rhombohedral KLaO2 in R-3m by DFT (PBE) -> calculated E_g 3.87 eV
CsUTaO6 in Imma, temperature: 1200 by PET-OMat corrected by r²SCAN -> mean CLTE, 300 K to 1200 K (MD, DFT-corrected potential) 5.8 ×10⁻⁶ K⁻¹, thermal expansion anisotropy (max − min over the cell axes) from 300 K to 1200 K in MD with a DFT-corrected potential 3.6 ×10⁻⁶ K⁻¹, unsigned secant linear expansion coefficient α from 300 K to 1200 K 5.8 ×10⁻⁶ K⁻¹
LuAuO2 in R-3m by hybrid DFT (HSE06) -> ΔH_f -2.28 eV atom⁻¹
orthorhombic molybdenum trifluoride (MoF3) in Cmmm by hybrid DFT (HSE06) -> calculated E_g 3.91 eV